Simulation summary

the gas-phase dissociation SO2F2 → SO2F + F by r2SCAN-D4//ωB97X-D3(BJ) (remark: not checked against measurements) => bond dissociation energy at 0 K 4.36 eV
unimolecular decomposition of SiHFClBr(g) to SiHFBr(g) and Cl(g) by r2SCAN-D4//ωB97X-D3(BJ) (remark: not checked against measurements) => bond dissociation energy at 0 K 4.71 eV
gas-phase dissociation HfCp2Br2 → HfCpBr2 + Cp by r2SCAN-D4//ωB97X-D3(BJ) (remark: not checked against measurements) => bond dissociation energy at 0 K 3.71 eV
unimolecular decomposition of SiF2I2(g) to SiFI2(g) and F(g) by ωB97M-V//ωB97X-D3(BJ) (remark: not checked against measurements) => bond dissociation energy at 0 K 6.47 eV
unimolecular decomposition of NH2I(g) to NH2(g) and I(g) by r2SCAN-D4//ωB97X-D3(BJ) (remark: not checked against measurements) => bond dissociation energy at 0 K 1.71 eV
Mg–Cl bond in gas-phase MgCl by ωB97M-V//ωB97X-D3(BJ) (remark: not checked against measurements) => bond dissociation energy at 0 K 3.06 eV
the gas-phase dissociation AlMe2(tBu) → AlMe(tBu) + CH3 by B2GP-PLYP-D3(BJ)//ωB97X-D3(BJ) (remark: not checked against measurements) => bond dissociation energy at 0 K 3.43 eV
gas-phase Ru(CO)(PH3) fragmentation yielding Ru(CO) and PH3 by CCSD(T)//ωB97X-D3(BJ) (remark: not checked against measurements; a ground state's spin is unsure) => bond dissociation energy at 0 K 1.28 eV
gas-phase dissociation ZnCl2(thf) → ZnCl(thf) + Cl, thf: tetrahydrofuran by B2GP-PLYP-D3(BJ)//ωB97X-D3(BJ) (remark: not checked against measurements) => bond dissociation energy at 0 K 4.60 eV
the gas-phase dissociation CHF2OCH3 → CH3OCHF + F, parent molecule: difluoromethyl methyl ether by B2GP-PLYP-D3(BJ)//ωB97X-D3(BJ) (remark: not checked against measurements) => bond dissociation energy at 0 K 5.21 eV
the gas-phase dissociation WOS2 → WS2 + O by B2GP-PLYP-D3(BJ)//ωB97X-D3(BJ) (remark: not checked against measurements; a ground state's spin is unsure) => bond dissociation energy at 0 K 6.79 eV
gas-phase dissociation SiH2(NsBu2) → SiH(NsBu2) + H by PBE0-D3(BJ)//ωB97X-D3(BJ) (remark: not checked against measurements) => bond dissociation energy at 0 K 2.21 eV
unimolecular decomposition of RhH(CO)2(g) to Rh(CO)2(g) and H(g) by ωB97M-V//ωB97X-D3(BJ) (remark: not checked against measurements) => bond dissociation energy at 0 K 2.93 eV
unimolecular decomposition of TaF2(g) to TaF(g) and F(g) by PBE0-D3(BJ)//ωB97X-D3(BJ) (remark: not checked against measurements; a ground state's spin is unsure) => bond dissociation energy at 0 K 6.65 eV
gas-phase dissociation TeMe(SMe) → TeMe + SMe by r2SCAN-D4//ωB97X-D3(BJ) (remark: not checked against measurements) => bond dissociation energy at 0 K 2.09 eV
gas-phase InCl2(NH3) fragmentation yielding InCl2 and NH3 by B2GP-PLYP-D3(BJ)//ωB97X-D3(BJ) (remark: not checked against measurements) => bond dissociation energy at 0 K 0.87 eV
gas-phase fragmentation of Si(NSi2H6) into atomic silicon and NSi2H6 by r2SCAN-D4//ωB97X-D3(BJ) (remark: not checked against measurements) => bond dissociation energy at 0 K 4.34 eV
gas-phase dissociation Ti(NMe2)2(OH) → Ti(NMe2)2 + OH by r2SCAN-D4//ωB97X-D3(BJ) (remark: not checked against measurements) => bond dissociation energy at 0 K 5.18 eV
gas-phase dissociation HfEt(NMe2)2 → HfEt(NMe2) + NMe2 by PBE0-D3(BJ)//ωB97X-D3(BJ) (remark: not checked against measurements; the spin-orbit correction may lower a closed shell slightly too much) => bond dissociation energy at 0 K 3.88 eV
unimolecular decomposition of CF2BrCF2Br(g) to CF2BrCF2(g) and Br(g), parent molecule: 1,2-dibromotetrafluoroethane by B2GP-PLYP-D3(BJ)//ωB97X-D3(BJ) (remark: not checked against measurements) => bond dissociation energy at 0 K 2.75 eV
gas-phase dissociation SnF4(NHMe2) → SnF3(NHMe2) + F by ωB97M-V//ωB97X-D3(BJ) (remark: not checked against measurements) => bond dissociation energy at 0 K 4.78 eV
gas-phase dissociation Zr(vinyl)4 → Zr(vinyl)3 + C2H3 by r2SCAN-D4//ωB97X-D3(BJ) (remark: not checked against measurements) => bond dissociation energy at 0 K 3.01 eV
the gas-phase dissociation SnCl2(NH3) → SnCl2 + NH3 by CCSD(T)//ωB97X-D3(BJ) (remark: not checked against measurements) => bond dissociation energy at 0 K 0.89 eV
unimolecular decomposition of (CH2SiH3)2(g) to SiH3CH2CH2SiH2(g) and H(g), parent molecule: 1,4-disilabutane by CCSD(T)//ωB97X-D3(BJ) (remark: not checked against measurements) => bond dissociation energy at 0 K 3.92 eV